First-principles data

CdZnSi2P4 (No. 82), Li_{Cd} | a hydrogen-like model (on r2SCAN's band mass) (remark: a hydrogen-like estimate) | defect's acceptor level, above the valence-band top: 0.04 eV | defect's deepest level, from the nearer band edge: 0.04 eV
Sr2HfO4 (No. 138), Rb_{Sr} | r2SCAN, against HSE06's band edges | defect's acceptor level, above the valence-band top: 1.22 eV | defect's deepest level, from the nearer band edge: 1.22 eV | peak of the defect's emission: 2.78 eV | defect's classical barrier to capture: 1.36 eV
PbSnTe2 (No. 166), Cl_{i} | a hydrogen-like model (on r2SCAN+rVV10's band mass) (remark: a hydrogen-like estimate) | defect's acceptor level, above the valence-band top: 0.00 eV | defect's deepest level, from the nearer band edge: 0.00 eV
calcium zinc oxysulfide (No. 186), Rb_{Ca} | r2SCAN, against HSE06's band edges | defect's acceptor level, above the valence-band top: 0.65 eV | defect's deepest level, from the nearer band edge: 0.65 eV | peak of the defect's emission: 2.70 eV | defect's classical barrier to capture: 2.64 eV
MgZnSi2As4 (I-4), Cu on Zn's site | r2SCAN, against HSE06's band edges | defect's acceptor level, above the valence-band top: 0.51 eV | defect's deepest level, from the nearer band edge: 0.51 eV
luzonite-type In3GaAs4 (P-43m), Ni on In's site | r2SCAN+rVV10, against HSE06's band edges | defect's acceptor level, above the valence-band top: 0.36 eV | defect's deepest level, from the nearer band edge: 0.22 eV
Cd2ZnTe3 (No. 9), Cu_{Cd} | r2SCAN+rVV10, against HSE06's band edges | defect's acceptor level, above the valence-band top: 0.21 eV | defect's deepest level, from the nearer band edge: 0.21 eV
MgHg2Te3 (No. 9), N_{i} | r2SCAN+rVV10, against HSE06's band edges | defect's acceptor level, above the valence-band top: 0.89 eV | defect's deepest level, from the nearer band edge: 0.16 eV
AgHg2InS4 (No. 8), Zn_{In} | r2SCAN+rVV10, against HSE06's band edges | defect's acceptor level, above the valence-band top: 0.04 eV | defect's deepest level, from the nearer band edge: 0.04 eV
CdZn2Se3 (No. 9), P_{Se} | r2SCAN+rVV10, against HSE06's band edges | defect's acceptor level, above the valence-band top: 0.56 eV | defect's deepest level, from the nearer band edge: 0.56 eV
Mg2SnGeP4 (No. 82), Ti_{Sn} | r2SCAN, against HSE06's band edges | defect's acceptor level, above the valence-band top: 1.53 eV | defect's deepest level, from the nearer band edge: 0.74 eV
Ag2HgGeTe2S2 (No. 5), Cr_{Ge} | r2SCAN+rVV10, against HSE06's band edges | defect's acceptor level, above the valence-band top: 0.72 eV | defect's deepest level, from the nearer band edge: 0.14 eV
In7AlSb8 (No. 216), N_{i} | r2SCAN+rVV10, against HSE06's band edges | defect's acceptor level, above the valence-band top: 0.38 eV | defect's deepest level, from the nearer band edge: 0.21 eV
n = 3 Ruddlesden–Popper Sr4Ti3O10, In_{Ti} | r2SCAN, against HSE06's band edges | defect's acceptor level, above the valence-band top: 0.48 eV | defect's deepest level, from the nearer band edge: 0.48 eV
barium hexafluorostannate (No. 148), In_{Sn} | r2SCAN, against HSE06's band edges | defect's acceptor level, above the valence-band top: 2.97 eV | defect's deepest level, from the nearer band edge: 2.97 eV
SrO3 (Aea2), Li on Sr's site | r2SCAN, against HSE06's band edges | defect's acceptor level, above the valence-band top: 1.70 eV | defect's deepest level, from the nearer band edge: 1.70 eV